First-principles data

TaV2Ga2 (P4/mbm) was studied in DFT (r2SCAN), where its absorption of a small sphere in water (400 to 700 nm) equals 13 μm²/μm³ and its absorption of a small sphere in water (700 to 1350 nm) equals 4.6 μm²/μm³.